Compound, Symmetry, Method, Remark, Result
monoclinic Rb2KCu3Cl6, #12, r²SCAN, doubtful, hole eff. mass (directional harmonic avg.) 4.687 m_e
LaYTl2Te2S2, P2/m, GGA-PBEsol, -, hole eff. mass (directional harmonic avg.) 0.227 m_e; shear modulus (VRH average) 21.21 GPa; Young's modulus (Voigt–Reuss–Hill average) 53.16 GPa; maximum zone-centre vibrational frequency of the computational cell 218.5 cm⁻¹; VRH Poisson's ratio 0.253; polycrystalline longitudinal sound velocity 3.180 km s⁻¹
monoclinic PbGe3Se2Te2, #8, GGA-PBEsol, doubtful, hole eff. mass (directional harmonic avg.) 0.085 m_e
monoclinic MgGa2S2Te2, #5, AK13, doubtful, hole eff. mass (directional harmonic avg.) 0.520 m_e
MgHg2Zn3S6, P3m1, r²SCAN, -, hole eff. mass (directional harmonic avg.) 0.505 m_e
orthorhombic Rb2Cu2HfS4, #21, r²SCAN, doubtful, hole eff. mass (directional harmonic avg.) 2.100 m_e
tetragonal AgCd2AlS4, #121, WC, doubtful, hole eff. mass (directional harmonic avg.) 1.256 m_e
monoclinic AgSb3O6, #10, r²SCAN, doubtful, hole eff. mass (directional harmonic avg.) 1.280 m_e
Rb3InP2, Ibam, r2SCAN+D4+SOC, -, hole eff. mass (directional harmonic avg.) 1.538 m_e
cubic Rb4AuCl3, #221, LDA, -, hole eff. mass (directional harmonic avg.) 1.149 m_e
monoclinic Sr2Ag2Se3, #12, r²SCAN, -, hole eff. mass (directional harmonic avg.) 0.423 m_e
NaKAuAs, Ama2, GGA-PBEsol, -, hole eff. mass (directional harmonic avg.) 0.639 m_e; shear modulus (VRH average) 7.49 GPa; Young's modulus (Voigt–Reuss–Hill average) 20.52 GPa; VRH Poisson's ratio 0.370; polycrystalline longitudinal sound velocity 2.600 km s⁻¹
rhombohedral B5As2P3, #160, r2SCAN+D3(BJ)-ATM, -, hole eff. mass (directional harmonic avg.) 0.260 m_e
AuBiO4, I-4, mBEEF, doubtful, hole eff. mass (directional harmonic avg.) 1.994 m_e
MgTiIrGa, F-43m, GGA-PBEsol, -, hole eff. mass (directional harmonic avg.) 0.706 m_e; shear modulus (VRH average) 61.03 GPa; Young's modulus (Voigt–Reuss–Hill average) 162.6 GPa; C11 191.2 GPa; C12 146.7 GPa
rhombohedral K3Ag3Sb2, #166, r²SCAN, doubtful, hole eff. mass (directional harmonic avg.) 0.661 m_e
rhombohedral KLi2Bi, #166, TASK, -, hole eff. mass (directional harmonic avg.) 0.343 m_e
orthorhombic ZrGeO4, #65, GGA-PBEsol, -, hole eff. mass (directional harmonic avg.) 1.691 m_e; shear modulus (VRH average) 107.0 GPa; Young's modulus (Voigt–Reuss–Hill average) 275.9 GPa; VRH Poisson's ratio 0.289; polycrystalline longitudinal sound velocity 7.978 km s⁻¹
rhombohedral ScRhZn3Cd, #160, HSE06, -, hole eff. mass (directional harmonic avg.) 0.137 m_e
tetragonal ScAl4Sb5, #82, GGA-PBEsol, -, hole eff. mass (directional harmonic avg.) 0.444 m_e; shear modulus (VRH average) 16.37 GPa; Young's modulus (Voigt–Reuss–Hill average) 44.35 GPa; C11 67.52 GPa; C12 39.98 GPa
Mg4S2SeTe, I-42m, vdW-DF3-opt2, doubtful, hole eff. mass (directional harmonic avg.) 0.857 m_e
tetragonal HgMg3S4, #115, LDA, -, hole eff. mass (directional harmonic avg.) 0.613 m_e
NaAlSe2O8, C2/m, GGA-PBEsol, doubtful, hole eff. mass (directional harmonic avg.) 1.943 m_e
rhombohedral Ba2MgAl2O6, #166, GGA-PBEsol, -, hole eff. mass (directional harmonic avg.) 1.176 m_e; maximum zone-centre vibrational frequency of the computational cell 890.6 cm⁻¹